Crystal  Space group  Functional  Result
monoclinic Hg5As2I4  P21  r2SCAN+rVV10  D_calc 7.35 g/cc; E_hull (compound itself excluded from the hull) 9 meV per atom; crystal binding energy relative to isolated atoms 1.65 eV atom⁻¹
tetragonal PtPdK2  P-4m2  optB86b-vdW  D_calc 4.79 g/cc; Fermi-level density of states 0.68 per eV per atom
tetragonal Zr3TeSe  I4mm  r2SCAN  D_calc 6.61 g/cc; crystal binding energy relative to isolated atoms 5.39 eV atom⁻¹; Fermi-level density of states 0.345 per eV per atom
orthorhombic Y2C2O10S  Fdd2  r2SCAN  D_calc 3.66 g/cc; E_hull (compound itself excluded from the hull) 30 meV per atom; crystal binding energy relative to isolated atoms 6.02 eV atom⁻¹
Ti6PbSb  Pm-3  r2SCAN  D_calc 6.98 g/cc; E_hull (compound itself excluded from the hull) -3 meV per atom; crystal binding energy relative to isolated atoms 4.48 eV atom⁻¹; Fermi-level density of states 1.01 per eV per atom
tetragonal Ti2CaN2  I4/mmm  r2SCAN  D_calc 3.89 g/cc; E_hull (compound itself excluded from the hull) 653 meV per atom; crystal binding energy relative to isolated atoms 5.11 eV atom⁻¹; Fermi-level density of states 0.51 per eV per atom
orthorhombic Re2Se3S  Imm2  r2SCAN+rVV10  D_calc 9.20 g/cc; E_hull (compound itself excluded from the hull) 35 meV per atom; crystal binding energy relative to isolated atoms 5.02 eV atom⁻¹
(C3H9S)2(B12H12)  R-3  r2SCAN+rVV10  D_calc 0.85 g/cc; E_hull (compound itself excluded from the hull) 74 meV per atom; crystal binding energy relative to isolated atoms 4.13 eV atom⁻¹
hexagonal BiAu  P63/mmc  r2SCAN  D_calc 13.14 g/cc; E_hull (compound itself excluded from the hull) -9 meV per atom; crystal binding energy relative to isolated atoms 2.86 eV atom⁻¹; Fermi-level density of states 0.42 per eV per atom
K2HgSe2  I4/mmm  r2SCAN+rVV10  D_calc 3.95 g/cc; E_hull (compound itself excluded from the hull) 19 meV per atom; crystal binding energy relative to isolated atoms 2.57 eV atom⁻¹
RbKWO4  P3m1  r2SCAN  D_calc 4.45 g/cc; E_hull (compound itself excluded from the hull) 15 meV per atom; crystal binding energy relative to isolated atoms 5.34 eV atom⁻¹
orthorhombic TaCsB2O6  Pmn21  r2SCAN  D_calc 4.90 g/cc; E_hull (compound itself excluded from the hull) -19 meV per atom; crystal binding energy relative to isolated atoms 6.60 eV atom⁻¹
Sr2NbO3N  Cmc21  r2SCAN  D_calc 5.27 g/cc; E_hull (compound itself excluded from the hull) -23 meV per atom; crystal binding energy relative to isolated atoms 6.03 eV atom⁻¹
Mg2HgTe3  Imm2  r2SCAN+rVV10  D_calc 5.17 g/cc; E_hull (compound itself excluded from the hull) 12 meV per atom; crystal binding energy relative to isolated atoms 2.71 eV atom⁻¹
orthorhombic PON  I212121  r2SCAN+rVV10  D_calc 2.78 g/cc; E_hull (compound itself excluded from the hull) -57 meV per atom; crystal binding energy relative to isolated atoms 5.05 eV atom⁻¹
Pd3S8  R-3  r2SCAN  D_calc 4.74 g/cc; E_hull (compound itself excluded from the hull) 57 meV per atom; crystal binding energy relative to isolated atoms 3.49 eV atom⁻¹; Fermi-level density of states 0.39 per eV per atom